Calculated properties

LAK gives RbCO3 (R-3c) (remark: doubtful: it includes the strain energy of another functional's geometry) a formation energy of -1.46 eV per atom.